We ran transition-state theory on ωB97M-V//r²SCAN+rVV10 on aniline adsorbed on α-cristobalite SiO2(101) with 4.9 Si-H per nm² (1.63 nm² cell, gas at 10 Pa) (remark: not checked against measurements) and found that its log₁₀ of the equilibrium fractional surface coverage of the undissociated molecule at 250 °C, reactions excluded is -8.4. When tricarbonyl(trimethylenemethane)ruthenium adsorbed on a full inhibitor layer of isopropanol (bound by iPrOH → C3H7O* + ½ H2; 3.8 per nm²), less one molecule per cell, on bare Ru(0001) (1.57 nm² cell, gas at 10 Pa) is calculated with transition-state theory on optB88-vdW//r²SCAN+rVV10 (remark: not checked against measurements; the inhibitors move aside, over an unknown barrier; with estimated vibrations), the log₁₀ of the equilibrium fractional surface coverage of the undissociated molecule at 250 °C, reactions excluded is 0.0.